First-principles data

a near-interface Si dangling bond with three C back-bonds at SiO₂/4H-SiC(11̄00) (0.2 Å into the 4H-SiC from interface 1, total charge 0, reaction: Si• + HF → Si-F + H) was studied in RPBE + transition-state theory with a kT/h prefactor (remark: one path at one site in one model; the released atom ends up bonded, not free; a higher saddle may be missing; not checked against measurements), where its order of magnitude, log10(k/s⁻¹), of the forward rate with zero-point vibrational energy correction at 125 °C equals 1.6 and its order of magnitude, log10(k/s⁻¹), of the forward rate with zero-point vibrational energy correction at 400 °C equals 6.4.

near-interface O vacancy in Si₄O₅N₂/Si(001) (0.3 Å into the amorphous Si4O5N2 from interface 1, total charge 0, reaction: Si-Si + H2S → Si-SH + H-Si) was studied in r2SCAN + transition-state theory with a kT/h prefactor (remark: one path at one site in one model; not checked against measurements), where its order of magnitude, log10(k/s⁻¹), of the forward rate with zero-point vibrational energy correction at 125 °C equals -13.2, its order of magnitude, log10(k/s⁻¹), of the forward rate with zero-point vibrational energy correction at 400 °C equals -2.3, its log10 of the ZPE-corrected reverse rate constant in s⁻¹ at 125 °C equals -14.1 and its log10 of the ZPE-corrected reverse rate constant in s⁻¹ at 400 °C equals -2.9.

an unsaturated bond on a Si atom bonded to three other Si atoms, close to the interface of SiO₂ on Si(001), model 3 (0.8 Å into the Si from interface 2, total charge 0, reaction: Si• + HF → Si-F + H) was studied in RPBE + transition-state theory with a kT/h prefactor (remark: one path at one site in one model; the released atom ends up bonded, not free; not checked against measurements), where its order of magnitude, log10(k/s⁻¹), of the forward rate with zero-point vibrational energy correction at 125 °C equals 3.6 and its order of magnitude, log10(k/s⁻¹), of the forward rate with zero-point vibrational energy correction at 400 °C equals 7.6.

Within HSE06 + transition-state theory with a kT/h prefactor, an As dangling bond (backed by one As, one Ga and one In) near the interface of Al2O3 on As-terminated In0.5Ga0.5As(001) (1.4 Å into the In0.5Ga0.5As from interface 2, the lower As-terminated (001) face of In0.5Ga0.5As against Al2O3, total charge 0, reaction: As-H → H in one of that atom's back bonds) (remark: one path at one site in one model; the bonds that change differ from those named; the reactants have a lower arrangement; not checked against measurements) is found to have an order of magnitude, log10(k/s⁻¹), of the forward rate with zero-point vibrational energy correction at 125 °C of 5.4 and an order of magnitude, log10(k/s⁻¹), of the forward rate with zero-point vibrational energy correction at 400 °C of 8.7.

Within r2SCAN+rVV10 + transition-state theory with a kT/h prefactor, a normal Al-O bond near the interface of a-Al₂O₃ on a WSe₂ monolayer (1.8 Å into the amorphous Al2O3 from interface 1, total charge 0, reaction: among the atoms of Al-O + H2, a step that breaks Al-O and H-H and forms Al-H, Al-O and O-H) (remark: one path at one site in one model; a more direct path may be much lower; not checked against measurements) is found to have an order of magnitude, log10(k/s⁻¹), of the forward rate with zero-point vibrational energy correction at 125 °C of -4.9, an order of magnitude, log10(k/s⁻¹), of the forward rate with zero-point vibrational energy correction at 400 °C of 2.6, a log10 of the ZPE-corrected reverse rate constant in s⁻¹ at 125 °C of 1.9 and a log10 of the ZPE-corrected reverse rate constant in s⁻¹ at 400 °C of 6.6.

a-Hf₀.₅Zr₀.₅O₂/a-SiO₂ interface with a nearby oxygen vacancy (1.9 Å into the amorphous SiO2 from interface 1, total charge 0, reaction: Si-Si + H2 → Si-H + H-Si) was studied in r2SCAN + transition-state theory with a kT/h prefactor (remark: one path at one site in one model; may include a change elsewhere in the stack; not checked against measurements), where its order of magnitude, log10(k/s⁻¹), of the forward rate with zero-point vibrational energy correction at 125 °C equals -21.4, its order of magnitude, log10(k/s⁻¹), of the forward rate with zero-point vibrational energy correction at 400 °C equals -7.2, its log10 of the ZPE-corrected reverse rate constant in s⁻¹ at 125 °C equals -11.8 and its log10 of the ZPE-corrected reverse rate constant in s⁻¹ at 400 °C equals -1.5.

a Ge dangling bond bonded to two Si atoms and one Ge atom near the interface between SiO₂ and fully relaxed Si₀.₅Ge₀.₅(001) (1.4 Å into the Si0.5Ge0.5 from interface 1, total charge 0, reaction: Ge-H + H2O → Ge-OH + H2) was studied in HSE06 + transition-state theory with a kT/h prefactor (remark: one path at one site in one model; not checked against measurements), where its order of magnitude, log10(k/s⁻¹), of the forward rate with zero-point vibrational energy correction at 125 °C equals -6.2, its order of magnitude, log10(k/s⁻¹), of the forward rate with zero-point vibrational energy correction at 400 °C equals 1.8, its log10 of the ZPE-corrected reverse rate constant in s⁻¹ at 125 °C equals -1.7 and its log10 of the ZPE-corrected reverse rate constant in s⁻¹ at 400 °C equals 4.5.

a regular Ga-O bond near the interface of SiO₂ on the polar faces of GaN (0.0 Å into the GaN from interface 1, the Ga face, (0001), of GaN against SiO2, total charge 0, reaction: among the atoms of Ga-O + HF, a step that breaks Ga-O, Ga-F and O-H and forms Ga-F, Ga-O and O-H) was studied in r2SCAN + transition-state theory with a kT/h prefactor (remark: one path at one site in one model; a more direct path may be much lower; may include a change elsewhere in the stack; not checked against measurements), where its order of magnitude, log10(k/s⁻¹), of the forward rate with zero-point vibrational energy correction at 125 °C equals 7.2, its order of magnitude, log10(k/s⁻¹), of the forward rate with zero-point vibrational energy correction at 400 °C equals 9.8, its log10 of the ZPE-corrected reverse rate constant in s⁻¹ at 125 °C equals -1.1 and its log10 of the ZPE-corrected reverse rate constant in s⁻¹ at 400 °C equals 4.8.

Within HISS + transition-state theory with a kT/h prefactor, V_N near the Al₂O₃/GaN(0001) interface (6.1 Å into the GaN from interface 2, the N face, (000-1), of GaN against Al2O3, total charge +2, reaction: H in the N vacancy → the vacancy + H on a nearby anion) (remark: one path at one site in one model; not checked against measurements) is found to have an order of magnitude, log10(k/s⁻¹), of the forward rate with zero-point vibrational energy correction at 125 °C of -20.8 and an order of magnitude, log10(k/s⁻¹), of the forward rate with zero-point vibrational energy correction at 400 °C of -6.8.

Within RPBE + transition-state theory with a kT/h prefactor, a Ga dangling bond back-bonded to three N atoms near the interface of SiO₂ on the polar faces of Al₀.₂₅Ga₀.₇₅N (0.6 Å into the Al0.25Ga0.75N from interface 1, the metal face, (0001), of Al0.25Ga0.75N against SiO2, total charge 0, reaction: among the atoms of Ga-H + HF, a step that breaks Ga-H and O-H and forms Al-F, Ga-O, Ga-O and H-H) (remark: one path at one site in one model; a more direct path may be much lower; may include a change elsewhere in the stack; more than one step, with one saddle converged; not checked against measurements) is found to have an order of magnitude, log10(k/s⁻¹), of the forward rate with zero-point vibrational energy correction at 125 °C of 3.7, an order of magnitude, log10(k/s⁻¹), of the forward rate with zero-point vibrational energy correction at 400 °C of 7.7, a log10 of the ZPE-corrected reverse rate constant in s⁻¹ at 125 °C of 7.0 and a log10 of the ZPE-corrected reverse rate constant in s⁻¹ at 400 °C of 9.6.

an O vacancy near the interface of HfO₂/SiO₂ on Si(110) (0.5 Å into the amorphous SiO2 from interface 1, the upper (110) face of Si against SiO2, total charge 0, reaction: Si-Si + H2O → Si-OH + H-Si) was studied in r2SCAN + transition-state theory with a kT/h prefactor (remark: one path at one site in one model; more than one step, with one saddle converged; not checked against measurements), where its order of magnitude, log10(k/s⁻¹), of the forward rate with zero-point vibrational energy correction at 125 °C equals -22.8, its order of magnitude, log10(k/s⁻¹), of the forward rate with zero-point vibrational energy correction at 400 °C equals -8.0, its log10 of the ZPE-corrected reverse rate constant in s⁻¹ at 125 °C equals -32.4 and its log10 of the ZPE-corrected reverse rate constant in s⁻¹ at 400 °C equals -13.7.

Within HSE06 + transition-state theory with a kT/h prefactor, a regular Si-O bond near the interface of monoclinic HfO2(001) on amorphous SiO2 (0.6 Å into the amorphous SiO2 from interface 1, total charge 0, reaction: Si-O + HF → Si-F + H-O) (remark: one path at one site in one model; the bonds that change differ from those named; an end point may not be fully relaxed; not checked against measurements) is found to have an order of magnitude, log10(k/s⁻¹), of the forward rate with zero-point vibrational energy correction at 125 °C of -9.4, an order of magnitude, log10(k/s⁻¹), of the forward rate with zero-point vibrational energy correction at 400 °C of -0.1, a log10 of the ZPE-corrected reverse rate constant in s⁻¹ at 125 °C of -0.2 and a log10 of the ZPE-corrected reverse rate constant in s⁻¹ at 400 °C of 5.4.

a near-interface Ga dangling bond backed by three N, Al₂O₃ on Al₀.₂₅Ga₀.₇₅N(0001) (0.9 Å into the Al0.25Ga0.75N from interface 1, the Ga face, (0001), of Al0.25Ga0.75N against Al2O3, total charge 0, reaction: Ga-H → bare Ga + H on a nearby anion) was studied in HSE06 + transition-state theory with a kT/h prefactor (remark: one path at one site in one model; not checked against measurements), where its order of magnitude, log10(k/s⁻¹), of the forward rate with zero-point vibrational energy correction at 125 °C equals -17.9, its order of magnitude, log10(k/s⁻¹), of the forward rate with zero-point vibrational energy correction at 400 °C equals -5.1, its log10 of the ZPE-corrected reverse rate constant in s⁻¹ at 125 °C equals 4.8 and its log10 of the ZPE-corrected reverse rate constant in s⁻¹ at 400 °C equals 8.4.

Within r2SCAN + transition-state theory with a kT/h prefactor, an intact Al–O bond close to the Al₂SiO₅/GaN(0001) interface (1.1 Å into the amorphous Al2SiO5 from interface 2, the N face, (000-1), of GaN against Al2SiO5, total charge 0, reaction: Al-O + H2 → Al-H + H-O) (remark: one path at one site in one model; the bonds that change differ from those named; not checked against measurements) is found to have an order of magnitude, log10(k/s⁻¹), of the forward rate with zero-point vibrational energy correction at 125 °C of -3.9 and an order of magnitude, log10(k/s⁻¹), of the forward rate with zero-point vibrational energy correction at 400 °C of 3.2.

Within r2SCAN+rVV10 + transition-state theory with a kT/h prefactor, a Si dangling bond backed by two Si and one Ge near the interface of the HfO₂/SiO₂ stack on Si₀.₇₅Ge₀.₂₅(001) strained to Si (0.4 Å into the Si0.75Ge0.25 from interface 1, the upper (001) face of Si0.75Ge0.25 against SiO2, total charge 0, reaction: Si-H + HF → Si-F + H2) (remark: one path at one site in one model; not checked against measurements) is found to have an order of magnitude, log10(k/s⁻¹), of the forward rate with zero-point vibrational energy correction at 125 °C of -13.8, an order of magnitude, log10(k/s⁻¹), of the forward rate with zero-point vibrational energy correction at 400 °C of -2.7, a log10 of the ZPE-corrected reverse rate constant in s⁻¹ at 125 °C of -18.0 and a log10 of the ZPE-corrected reverse rate constant in s⁻¹ at 400 °C of -5.1.

Within HISS + transition-state theory with a kT/h prefactor, a near-interfacial V_O center in the SiO₂ (amorphous)/β-Ga₂O₃(2̄01) stack (1.2 Å into the β-Ga2O3 from interface 2, total charge +1, reaction: H in the O vacancy → the vacancy + H on a nearby anion) (remark: one path at one site in one model; not checked against measurements) is found to have an order of magnitude, log10(k/s⁻¹), of the forward rate with zero-point vibrational energy correction at 125 °C of -16.0, an order of magnitude, log10(k/s⁻¹), of the forward rate with zero-point vibrational energy correction at 400 °C of -3.9, a log10 of the ZPE-corrected reverse rate constant in s⁻¹ at 125 °C of 7.2 and a log10 of the ZPE-corrected reverse rate constant in s⁻¹ at 400 °C of 9.8.

Within HISS + transition-state theory with a kT/h prefactor, a dangling bond of Ge3≡Ge• type near the Ge(001)/GeO₂ interface (1.5 Å into the Ge from interface 2, total charge 0, reaction: Ge-H + HF → Ge-F + H2) (remark: one path at one site in one model; the reactants have a lower arrangement; not checked against measurements) is found to have an order of magnitude, log10(k/s⁻¹), of the forward rate with zero-point vibrational energy correction at 125 °C of -10.2 and an order of magnitude, log10(k/s⁻¹), of the forward rate with zero-point vibrational energy correction at 400 °C of -0.5.

a twofold-coordinated O with a dangling bond (bonded to two Hf) near the a-HfO₂/monolayer-MoS₂ interface (1.4 Å into the amorphous HfO2 from interface 2, total charge 0, reaction: O-H + H′2 → O-H′ + HH′) was studied in r2SCAN+rVV10 + transition-state theory with a kT/h prefactor (remark: one path at one site in one model; not checked against measurements), where its order of magnitude, log10(k/s⁻¹), of the forward rate with zero-point vibrational energy correction at 125 °C equals -2.2, its order of magnitude, log10(k/s⁻¹), of the forward rate with zero-point vibrational energy correction at 400 °C equals 4.2, its log10 of the ZPE-corrected reverse rate constant in s⁻¹ at 125 °C equals -2.7 and its log10 of the ZPE-corrected reverse rate constant in s⁻¹ at 400 °C equals 3.9.

Within r2SCAN + transition-state theory with a kT/h prefactor, V_N near the HfO₂/GaN(0001) interface (4.1 Å into the GaN from interface 1, the Ga face, (0001), of GaN against HfO2, total charge +2, reaction: H in the N vacancy → the vacancy + H on a nearby anion) (remark: one path at one site in one model; not checked against measurements) is found to have an order of magnitude, log10(k/s⁻¹), of the forward rate with zero-point vibrational energy correction at 125 °C of -16.1, an order of magnitude, log10(k/s⁻¹), of the forward rate with zero-point vibrational energy correction at 400 °C of -4.0, a log10 of the ZPE-corrected reverse rate constant in s⁻¹ at 125 °C of -0.1 and a log10 of the ZPE-corrected reverse rate constant in s⁻¹ at 400 °C of 5.4.

Within r2SCAN + transition-state theory with a kT/h prefactor, an O dangling bond (backbond to one Si) near the SiO₂/strained-Si₀.₇₅Ge₀.₂₅(110) interface, Si₀.₇₅Ge₀.₂₅ strained to Si (5.7 Å into the amorphous SiO2 from interface 1, total charge 0, reaction: O-H → bare O + H on a nearby anion) (remark: one path at one site in one model; not checked against measurements) is found to have an order of magnitude, log10(k/s⁻¹), of the forward rate with zero-point vibrational energy correction at 125 °C of -17.8 and an order of magnitude, log10(k/s⁻¹), of the forward rate with zero-point vibrational energy correction at 400 °C of -5.0.

an O vacancy near the HfO₂/SiO₂/Si₀.₅Ge₀.₅(001) interface (Si₀.₅Ge₀.₅ strained to Si) (1.1 Å into the amorphous SiO2 from interface 1, the upper (001) face of Si0.5Ge0.5 against SiO2, total charge 0, reaction: Si-Si + H2O → Si-OH + H-Si) was studied in HSE06 + transition-state theory with a kT/h prefactor (remark: one path at one site in one model; may include a change elsewhere in the stack; not checked against measurements), where its order of magnitude, log10(k/s⁻¹), of the forward rate with zero-point vibrational energy correction at 125 °C equals 7.5, its order of magnitude, log10(k/s⁻¹), of the forward rate with zero-point vibrational energy correction at 400 °C equals 9.9, its log10 of the ZPE-corrected reverse rate constant in s⁻¹ at 125 °C equals -22.6 and its log10 of the ZPE-corrected reverse rate constant in s⁻¹ at 400 °C equals -7.8.

Within HISS + transition-state theory with a kT/h prefactor, a dangling bond of Si3≡Si• type near the Si(001)/HfO₂ interface (0.6 Å into the Si from interface 1, the upper (001) face of Si against HfO2, total charge 0, reaction: Si-H + NH3 → Si-NH2 + H2) (remark: one path at one site in one model; the bonds that change differ from those named; not checked against measurements) is found to have an order of magnitude, log10(k/s⁻¹), of the forward rate with zero-point vibrational energy correction at 125 °C of 9.9, an order of magnitude, log10(k/s⁻¹), of the forward rate with zero-point vibrational energy correction at 400 °C of 11.3, a log10 of the ZPE-corrected reverse rate constant in s⁻¹ at 125 °C of 4.9 and a log10 of the ZPE-corrected reverse rate constant in s⁻¹ at 400 °C of 8.4.

an As DB (backed by 2 Ga) near the Al₂O₃/GaAs(001) interface (As-terminated GaAs) (0.7 Å into the GaAs from interface 1, the upper As-terminated (001) face of GaAs against Al2O3, total charge 0, reaction: among the atoms of As• + HCl, a step that breaks Cl-H and forms As-H and Al-Cl) was studied in RPBE + transition-state theory with a kT/h prefactor (remark: one path at one site in one model; a more direct path may be much lower; not checked against measurements), where its order of magnitude, log10(k/s⁻¹), of the forward rate with zero-point vibrational energy correction at 125 °C equals 10.8 and its order of magnitude, log10(k/s⁻¹), of the forward rate with zero-point vibrational energy correction at 400 °C equals 11.9.

Within HISS + transition-state theory with a kT/h prefactor, a near-interface Ga dangling bond backed by three As, HfO₂ on GaAs(110) (1.0 Å into the GaAs from interface 1, the upper (110) face of GaAs against HfO2, total charge +1, reaction: Ga-H + H in a bond of the channel → bare Ga + H2) (remark: one path at one site in one model; the bonds that change differ from those named; not checked against measurements) is found to have an order of magnitude, log10(k/s⁻¹), of the forward rate with zero-point vibrational energy correction at 125 °C of 4.8, an order of magnitude, log10(k/s⁻¹), of the forward rate with zero-point vibrational energy correction at 400 °C of 8.3, a log10 of the ZPE-corrected reverse rate constant in s⁻¹ at 125 °C of 2.5 and a log10 of the ZPE-corrected reverse rate constant in s⁻¹ at 400 °C of 7.0.